DFT results

Compound  Symmetry  System  Method  Remark  Workfunction [eV]
CaAu2Al  Pnma  (100) surface, 3.7 Å film  vdW-DF2  -  4.04
NbTa₄Ti₂  P1̄  (0 1 0) surface plane, film thickness 12.2 Å  HSE06  -  4.00
MgSc2Hf  R-3m  (10-10) surface, 9.2 Å film  LDA  -  2.90
Au3In3Sn2  Pmm2  (110) surface, 4.8 Å film  r2SCAN  -  4.52
PdV  -  slab model of the (001) surface, ca. 12 Å thick, outermost palladium exchanged for silver  LDA  -  4.69
TiNb2Zn6  P6/mmm  (10-10) surface, 12.6 Å film  WC  -  4.36
Ag₂LaZn₂  -  slab model of the (100) surface, slab thickness of about 8 Å, indexed in the ordered cell, Ag atoms nearest the surface replaced with Hg  SOGGA  -  3.64
LuSn₂  Cmcm  (0 0 1) surface plane, film thickness 6.4 Å  HSE12  -  4.07
V₉W  P2₁/m  (1 0 0) surface plane, film thickness 14.0 Å  r²SCAN+SOC  -  3.91
CuZnBi  F-43m  (110) surface, 4.4 Å film  HISS  -  3.35
CuV₃  Cmmm  (1 0 0) surface plane, film thickness 9.2 Å  HISS  -  3.67
AlCu₂  P3̄m1  (101̄0) surface plane, film thickness 7.1 Å  LDA  doubtful: the cells may differ in a second way, such as a distortion that only some of them made, so their differences needn't come from the stated change  4.62
InAuCuBi  P3m1  (11-20) surface, 8.7 Å film  r2SCAN  -  4.42
Hf₂PbS₄Te₄Zr  -  2D sheet  PBEsol  -  5.54
Cu₂Nb  P6/mmm  (112̄0) surface plane, film thickness 4.2 Å  HSE06  -  4.50
GaIrV  P6̄2m  (101̄0) surface plane, film thickness 12.4 Å  PBEsol  -  4.70
Ca4Pt3  R-3m  (10-11) surface, 8.3 Å film  HSE06  -  2.41
Mo₃Ti₂  R3̄m  (112̄0) surface plane, film thickness 11.0 Å  r2SCAN  -  4.64
AlCo₄Ti₅  P4/mmm  (1 1 0) surface plane, film thickness 6.1 Å  PBEsol  -  4.20
RuB  Immm  (010) surface, 12.3 Å film  r2SCAN  -  5.50
Rh₃TaTi₂  P4/mmm  (1 1 0) surface plane, film thickness 8.2 Å  BEEF-vdW  -  4.35
InMg₂PtSr  I4mm  (1 0 0) surface plane, film thickness 8.7 Å  PBEsol  -  3.40
InMg₅Pt₆  Immm  (0 0 1) surface plane, film thickness 18.8 Å  LDA  -  4.12
CaO₂Y₂  I4/mmm  (1 0 0) surface plane, film thickness 9.7 Å  BEEF-vdW  -  2.77
Au₂GaY₃  P4/mmm  (1 1 0) surface plane, film thickness 7.5 Å  r²SCAN+SOC  -  3.49
As₄W₅  I4/m  (1 1 0) surface plane, film thickness 20.3 Å  HSE06  -  4.14
NbNi₃  R3̄m  (0001) surface plane, film thickness 19.2 Å  r2SCAN  -  4.93
IrV₉  C2/m  (1 1 0) surface plane, film thickness 7.9 Å  PBEsol  -  4.26
GeSSe  -  As replacing Se in a sheet, 8.33% As substitution  optB88-vdW  doubtful  4.36
MoTa₅  P3̄m1  (101̄0) surface plane, film thickness 4.0 Å  r²SCAN+SOC  -  4.12
AgCu3Au4Sn4  C2/m  (010) surface, 13.1 Å film  r2SCAN  doubtful: the k-mesh, or the interpolation on it, may be too coarse  4.66
Ti2TaMo3  P4mm  (110) surface, 6.7 Å film  BEEF-vdW  -  4.72